According to harmonic transition-state theory on r²SCAN+rVV10//rev-vdW-DF2, the reaction MoI2* → MoI* + I* on Mo(110) precovered with 10.7 N per nm² (1.12 nm² cell) (remark: the same calculation in rev-vdW-DF2 missed its lab check on clean surfaces' barriers; the layer rearranges into a lower form than its reference; the surface itself rearranges; the layer has a lower arrangement that the search missed; the barrier may be too high, as the path starts above the reactants' lowest state; the layer rearranges into a higher form than its reference, and a lower one may exist) has a lg(k_rev/s⁻¹) at 300 °C, site-normalised, unit coverages of -0.5.
According to harmonic transition-state theory on r²SCAN+rVV10//rev-vdW-DF2, the reaction Sc(cyclo[CCHCHCHCH])* → Sc* + cyclo[CCHCHCHCH]* on Al/Sc-terminated Al3Sc(111) precovered with 10.3 N per nm² (1.16 nm² cell) (remark: the same calculation in rev-vdW-DF2 missed its lab check on clean surfaces' barriers; the surface itself rearranges; the barrier may be far too high, as the path may not begin at the reactant's lowest pose; the saddle has no imaginary mode on a rigid slab; the layer rearranges into a higher form than its reference, and a lower one may exist; may include a further rebuilding of the surface) has a lg(k_rev/s⁻¹) at 300 °C, site-normalised, unit coverages of 1.5.
According to harmonic transition-state theory on r²SCAN+rVV10//rev-vdW-DF2, the step in which adsorbed AlH(CH3)2Cl and adsorbed Rh(PF3)2 react to give adsorbed Al(CH3)2Cl and adsorbed RhH(PF3)2 on Al/Rh-terminated RhAl(110) (remark: the same calculation in rev-vdW-DF2 missed its lab check on barriers; the barrier may be far too high, as the path may not begin at the reactant's lowest pose; only an estimate, as no saddle converged) has a lg(k_rev/s⁻¹) at 300 °C, site-normalised, unit coverages of 2.1.
At the harmonic transition-state theory on r²SCAN+rVV10//rev-vdW-DF2 level, the reaction CH2N* → HCN* + H* on Si-terminated NbSi2(10-12) (remark: the same calculation in rev-vdW-DF2 missed its lab check on barriers) shows a lg(k_rev/s⁻¹) at 300 °C, site-normalised, unit coverages of 2.0.
At the harmonic transition-state theory on RPBE//rev-vdW-DF2 level, the reaction Al(dmap)(CH3)2* → Al(CH3)2* + dmap* on Al/Ni-terminated NiAl(110) (dmap: 1-dimethylamino-2-propoxide) (remark: DFT didn't follow the whole path) shows a lg(k_rev/s⁻¹) at 300 °C, site-normalised, unit coverages of 6.1 and a common logarithm of the reaction probability per molecule striking the surface from the gas at 300 °C of -16.1.
At the harmonic transition-state theory on rev-vdW-DF2 level, *N2H4 + *F → *NH2NH + *HF over Mo/N-terminated β-phase Mo2N(001) (remark: this method missed its lab check on barriers) shows a lg(k_rev/s⁻¹) at 300 °C, site-normalised, unit coverages of 9.7.
At the harmonic transition-state theory on RPBE//rev-vdW-DF2 level, HF(ads) → F(ads) + H(ads) on Rh(111) with 13.9 F atoms per nm² preadsorbed (in-plane cell area 1.01 nm²) (remark: an adsorbed atom has sunk below the surface; the products may have a lower form, or attract) shows a lg(k_rev/s⁻¹) at 300 °C, site-normalised, unit coverages of 12.5.
At the harmonic transition-state theory on optB88-vdW//rev-vdW-DF2 level, the elementary step Al(C2H5)3F* + TiF3* → Al(C2H5)2F* + Ti(C2H5)F3* on the Al-terminated (110) surface of γ-TiAl (remark: the same calculation in rev-vdW-DF2 missed its lab check on barriers) shows a lg(k_rev/s⁻¹) at 300 °C, site-normalised, unit coverages of 1.5.
According to harmonic transition-state theory on RPBE//rev-vdW-DF2, the fragmentation of surface-bound SiBr3CH3 into surface-bound SiBr3 and CH3 on the silicon-terminated (10-11) face of MoSi2 in its hexagonal form (remark: the surface itself rearranges) has a lg(k_rev/s⁻¹) at 300 °C, site-normalised, unit coverages of -0.8.
According to harmonic transition-state theory on optB88-vdW//rev-vdW-DF2, H scission step BH2OC(CH3)(CHC(CH3)(O))* → BHOC(CH3)(CHC(CH3)(O))* + H* on the (0001) facet of Ru (remark: the same calculation in rev-vdW-DF2 missed its lab check on barriers) has a lg(k_rev/s⁻¹) at 300 °C, site-normalised, unit coverages of 10.9 and a common logarithm of the reaction probability per molecule striking the surface from the gas at 300 °C of 0.0.
According to harmonic transition-state theory on optB88-vdW//rev-vdW-DF2, scission of chemisorbed Si3H8 into adsorbed SiH3SiHSiH3 and adsorbed H on CsCl-type RuSi(110) with Ru/Si termination (remark: the same calculation in rev-vdW-DF2 missed its lab check on barriers; a bond is so stretched that an adsorbate may be little more than its pieces; the surface itself rearranges; it probably has a faster way to split) has a lg(k_rev/s⁻¹) at 300 °C, site-normalised, unit coverages of 10.2.
According to harmonic transition-state theory on RPBE//rev-vdW-DF2, the surface step IrCl3* + Zn* → IrCl2* + ZnCl* on the (111) face of iridium (remark: a bond is so stretched that an adsorbate may be little more than its pieces; the saddle is only one stage's, and another may be higher; DFT didn't follow the whole path) has a lg(k_rev/s⁻¹) at 300 °C, site-normalised, unit coverages of 1.5.
At the harmonic transition-state theory on optB88-vdW//rev-vdW-DF2 level, the surface reaction SiHI3(ads) → SiHI2(ads) + I(ads) on C49-TiSi2(021) with Si termination (lattice parameters a < c < b) (remark: the same calculation in rev-vdW-DF2 missed its lab check on barriers; the surface itself rearranges; the saddle is mainly another motion than the bond's breaking) shows a lg(k_rev/s⁻¹) at 300 °C, site-normalised, unit coverages of -2.0.
According to harmonic transition-state theory on rev-vdW-DF2, scission of surface-bound CCCCC into surface-bound CCC and C2 on the Ni/Si termination of NiSi(111) (remark: this method missed its lab check on barriers) has a lg(k_rev/s⁻¹) at 300 °C, site-normalised, unit coverages of -1.7.
According to harmonic transition-state theory on optB88-vdW//rev-vdW-DF2, the dissociation of adsorbed AlCl4 into adsorbed AlCl3 and Cl on the Al/Co-terminated CoAl(110) surface (remark: the same calculation in rev-vdW-DF2 missed its lab check on barriers; the barrier may be too low, as DFT didn't follow the whole path) has a lg(k_rev/s⁻¹) at 300 °C, site-normalised, unit coverages of 9.1.
At the harmonic transition-state theory on optB88-vdW//rev-vdW-DF2 level, the reaction Ta(N(CH3)2)5* + H* → Ta(N(CH3)2)4* + HN(CH3)2* on Al-terminated Al3Ta(110) (remark: the same calculation in rev-vdW-DF2 missed its lab check on barriers; the saddle is only one stage's, and another may be higher; DFT didn't follow the whole path) shows a lg(k_rev/s⁻¹) at 300 °C, site-normalised, unit coverages of -4.9.
According to harmonic transition-state theory on RPBE//rev-vdW-DF2, the reaction Al(hfac)I2* → AlI2* + hfac* on Al-terminated θ-CuAl2(001) (hfac: hexafluoroacetylacetonate) (remark: the surface itself rearranges) has a lg(k_rev/s⁻¹) at 300 °C, site-normalised, unit coverages of 6.2.
At the harmonic transition-state theory on r²SCAN+rVV10//rev-vdW-DF2 level, the reaction Ni(iPr-dad)2* → Ni(iPr-dad)* + iPr-dad* on Ni-terminated δ-Ni2Si(100) (axes b < a < c) (iPr-dad: 1,4-diisopropyl-1,4-diazabutadiene) (remark: the same calculation in rev-vdW-DF2 missed its lab check on barriers) shows a lg(k_rev/s⁻¹) at 300 °C, site-normalised, unit coverages of -18.0 and a common logarithm of the reaction probability per molecule striking the surface from the gas at 300 °C of 0.0.
At the harmonic transition-state theory on rev-vdW-DF2 level, CH3C* → CH2C* + H* on the Si-terminated tetragonal WSi2(112) surface (remark: this method missed its lab check on barriers; the surface itself rearranges) shows a lg(k_rev/s⁻¹) at 300 °C, site-normalised, unit coverages of 4.0.
At the harmonic transition-state theory on rev-vdW-DF2 level, the reaction SiHI* → SiI* + H* on Co/Si-terminated CoSi(100) (remark: this method missed its lab check on barriers) shows a lg(k_rev/s⁻¹) at 300 °C, site-normalised, unit coverages of 12.7.
At the harmonic transition-state theory on RPBE//rev-vdW-DF2 level, the reaction SiFI3* → SiI3* + F* on Si-terminated IrSi(011) (axes b < a < c) (remark: the path may rise further; only an estimate, as no saddle converged) shows a lg(k_rev/s⁻¹) at 300 °C, site-normalised, unit coverages of -4.8 and a common logarithm of the reaction probability per molecule striking the surface from the gas at 300 °C of -11.6.
According to harmonic transition-state theory on optB88-vdW//rev-vdW-DF2, SiIN(CH3)2(ads) → SiN(CH3)2(ads) + I(ads) on Si-terminated TaSi2(10-12) (remark: the same calculation in rev-vdW-DF2 missed its lab check on barriers; the surface itself rearranges) has a lg(k_rev/s⁻¹) at 300 °C, site-normalised, unit coverages of 4.8.
At the harmonic transition-state theory on rev-vdW-DF2 level, scission of surface-bound Ti(NH3)I3 into surface-bound TiI3 and NH3 on the N/Ti termination of TiN(100) (remark: this method missed its lab check on barriers; the saddle has no imaginary mode on a rigid slab; a lower minimum than the products' lies just after the saddle) shows a lg(k_rev/s⁻¹) at 300 °C, site-normalised, unit coverages of 9.6.
According to harmonic transition-state theory on RPBE//rev-vdW-DF2, bond scission in CHCC* giving CH* and C2* on the Si-terminated (111) facet of CoSi2 bearing 16.1 Si adatoms per nm² (in-plane cell area 1.12 nm²) (remark: the barrier may be too high, as the path starts above the reactants' lowest state; the surface itself rearranges; the products may have a lower form, or attract) has a lg(k_rev/s⁻¹) at 300 °C, site-normalised, unit coverages of 4.5.